Relaxed structures from a DFT study of Ga on As's site next to O on As's site in GaAs (F-43m)

They can include metastable forms, forms that only their symmetry keeps from distorting, and reference structures, such as a clean host or a free molecule. Many lattices were held, and may come from another functional. Learned potentials proposed many of the starting structures, and made any amorphous part.

A supercell with the defect (106 As, 109 Ga and 1 O atoms, charge +1), relaxed in r2SCAN:
216
Lattice="0 0 -17.0037 17.0042 0 0 0 -17.0043 0" pbc="T T T"
Ga 11.332 -11.352 -16.995
Ga 16.987 -11.376 -16.968
Ga 5.617 -11.3 -16.997
Ga 8.489 -8.517 -16.993
Ga 5.665 -5.699 -16.999
Ga 11.282 -5.695 -16.965
Ga 2.796 -2.835 -16.992
Ga 14.167 -8.544 -16.932
As 4.15 -7.099 -15.671
As 1.402 -4.391 -15.704
As 15.584 -1.53 -15.703
As 1.409 -15.6 -15.588
As 7.082 -15.591 -15.587
As 12.754 -15.604 -15.593
As 4.241 -12.756 -15.586
As 9.913 -12.763 -15.582
As 15.571 -12.783 -15.565
As 12.731 -9.951 -15.554
As 1.382 -9.94 -15.569
As 7.067 -9.924 -15.584
As 9.882 -7.108 -15.555
As 15.642 -7.142 -15.591
As 7.071 -4.261 -15.587
As 12.749 -4.289 -15.601
As 4.246 -1.429 -15.589
As 9.917 -1.428 -15.592
Ga 0.004 -2.928 -14.265
Ga -0.002 -14.192 -14.16
Ga 5.665 -14.172 -14.172
Ga 11.335 -14.182 -14.165
Ga 2.834 -11.342 -14.167
Ga 8.496 -11.341 -14.165
Ga 5.606 -8.509 -14.217
Ga 11.329 -8.51 -14.152
Ga 2.83 -5.665 -14.181
Ga 8.474 -5.678 -14.153
Ga 14.207 -5.694 -14.202
Ga 5.662 -2.838 -14.167
Ga 11.336 -2.846 -14.179
Ga 14.175 -0.066 -14.23
Ga 2.827 -0.013 -14.174
Ga 8.502 -0.003 -14.171
Ga 14.166 -11.356 -14.148
Ga 16.984 -8.543 -14.125
As 4.245 -15.59 -12.759
As 9.92 -15.594 -12.752
As 15.581 -15.632 -12.778
As 1.41 -12.755 -12.752
As 7.081 -12.756 -12.751
As 4.239 -9.92 -12.752
As 1.416 -7.091 -12.756
As 7.037 -7.1 -12.77
As 12.767 -7.089 -12.765
As 4.248 -4.258 -12.756
As 9.919 -4.262 -12.758
As 15.595 -4.268 -12.77
As 1.394 -1.464 -12.809
As 7.087 -1.42 -12.756
As 12.761 -1.435 -12.767
As 12.748 -12.767 -12.741
As 9.912 -9.924 -12.743
As 15.574 -9.948 -12.717
Ga 2.821 -2.839 -11.357
Ga 0.003 -0.031 -11.358
Ga 5.669 -17.001 -11.346
Ga 2.832 -14.168 -11.341
Ga 8.502 -14.171 -11.337
Ga 14.17 -14.191 -11.338
Ga 0 -11.348 -11.316
Ga 5.666 -11.334 -11.337
Ga 11.334 -11.339 -11.324
Ga 2.825 -8.501 -11.332
Ga 8.486 -8.503 -11.34
Ga 14.167 -8.504 -11.326
Ga 0.003 -5.677 -11.34
Ga 5.659 -5.671 -11.335
Ga 11.349 -5.673 -11.343
Ga 8.513 -2.832 -11.343
Ga 14.183 -2.847 -11.347
Ga 11.346 -0.005 -11.344
As 1.408 -15.583 -9.933
As 7.085 -15.585 -9.923
As 12.756 -15.595 -9.916
As 9.918 -12.754 -9.915
As 15.584 -12.752 -9.906
As 4.247 -12.748 -9.919
As 1.413 -9.916 -9.908
As 7.081 -9.918 -9.914
As 12.754 -9.915 -9.904
As 4.244 -7.086 -9.913
As 9.93 -7.089 -9.92
As 15.587 -7.084 -9.915
As 1.415 -4.252 -9.922
As 7.095 -4.254 -9.934
As 12.761 -4.255 -9.92
As 4.245 -1.414 -9.941
As 9.93 -1.419 -9.924
As 15.589 -1.426 -9.92
Ga 2.842 -16.986 -8.527
Ga 8.515 -16.995 -8.514
Ga 0.002 -14.155 -8.49
Ga 5.671 -14.162 -8.507
Ga 11.341 -14.167 -8.502
Ga 2.83 -11.332 -8.494
Ga 8.505 -11.332 -8.5
Ga 14.173 -11.313 -8.471
Ga 5.66 -8.5 -8.499
Ga 11.354 -8.497 -8.473
Ga 17.001 -8.492 -8.491
Ga 2.831 -5.66 -8.503
Ga 8.515 -5.663 -8.514
Ga 14.179 -5.665 -8.492
Ga 0.006 -2.837 -8.499
Ga 5.687 -2.816 -8.541
Ga 11.349 -2.833 -8.503
Ga 14.178 -0.004 -8.499
As 4.25 -15.574 -7.094
As 9.925 -15.582 -7.088
As 15.59 -15.578 -7.089
As 1.407 -12.713 -7.054
As 7.086 -12.746 -7.085
As 12.757 -12.746 -7.079
As 4.245 -9.914 -7.074
As 9.922 -9.914 -7.075
As 1.409 -7.071 -7.071
As 7.098 -7.088 -7.096
As 15.593 -4.25 -7.068
As 4.281 -4.238 -7.125
As 9.925 -4.248 -7.088
As 1.422 -1.389 -7.111
As 7.091 -1.406 -7.105
As 12.763 -1.421 -7.076
As 15.595 -9.869 -7.027
As 12.793 -7.074 -7.034
Ga 0.008 -16.985 -5.677
Ga 5.695 -16.974 -5.691
Ga 11.345 -16.997 -5.673
Ga 2.831 -14.157 -5.672
Ga 8.516 -14.155 -5.673
Ga 14.177 -14.163 -5.666
Ga 5.666 -11.334 -5.665
Ga 11.352 -11.32 -5.661
Ga 2.812 -8.498 -5.668
Ga 8.5 -8.501 -5.661
Ga 11.331 -5.668 -5.663
Ga 5.705 -5.638 -5.708
Ga 2.903 -2.768 -5.742
Ga 8.505 -2.821 -5.688
Ga 0.001 -11.278 -5.602
Ga 0.012 -5.646 -5.633
Ga 14.194 -2.822 -5.643
Ga 14.228 -8.431 -5.544
As 1.424 -15.576 -4.255
As 7.094 -15.564 -4.256
As 12.757 -15.581 -4.252
As 4.25 -12.748 -4.252
As 4.29 -7.101 -4.283
As 7.099 -4.243 -4.259
As 1.444 -4.143 -4.324
As 4.283 -1.378 -4.274
As 9.905 -1.4 -4.267
As 15.625 -1.398 -4.256
As 9.928 -12.739 -4.247
As 15.593 -12.746 -4.24
As 7.079 -9.916 -4.245
As 12.773 -9.899 -4.223
As 9.919 -7.085 -4.244
As 12.746 -4.239 -4.235
As 1.421 -9.832 -4.148
As 15.696 -6.968 -4.01
Ga 3.111 -5.366 -3.126
Ga 5.703 -2.792 -2.865
Ga 14.184 0 -2.851
Ga 2.879 -16.959 -2.848
Ga 8.503 -16.986 -2.841
Ga 0.005 -14.171 -2.828
Ga 11.344 -14.163 -2.834
Ga 5.678 -14.149 -2.834
Ga 2.837 -11.339 -2.831
Ga 8.494 -11.339 -2.83
Ga 14.192 -11.325 -2.82
Ga 5.675 -8.506 -2.807
Ga 11.302 -8.529 -2.823
Ga 8.503 -5.665 -2.832
Ga 0.034 -2.784 -2.788
Ga 11.303 -2.817 -2.849
Ga 13.995 -5.656 -2.686
Ga 0.14 -8.418 -2.533
Ga 15.878 -4.42 -1.513
As 4.275 -15.563 -1.415
As 9.918 -15.577 -1.418
As 15.588 -15.591 -1.42
As 1.415 -12.753 -1.411
As 7.059 -12.722 -1.408
As 12.763 -12.748 -1.412
As 4.174 -9.858 -1.417
As 9.902 -9.938 -1.4
As 15.599 -9.922 -1.36
As 7.091 -7.086 -1.415
As 9.916 -4.254 -1.414
As 4.29 -4.209 -1.395
As 1.483 -1.361 -1.439
As 7.095 -1.405 -1.415
As 12.748 -1.424 -1.447
As 12.687 -7.159 -1.337
O 1.222 -7.501 -1.134
Ga 0.147 -6.053 -0.248
Ga 14.12 -2.983 -0.155
Ga 2.604 -8.464 -0.089
Ga 2.826 -14.177 0
Ga 8.484 -14.161 0.001
Ga 14.168 -14.184 -0.001
Ga 8.493 -2.846 -0.001
Ga 0.005 -0.019 -0.021
Ga 5.661 -0.002 0.002
Ga 11.329 -0.008 -0.001
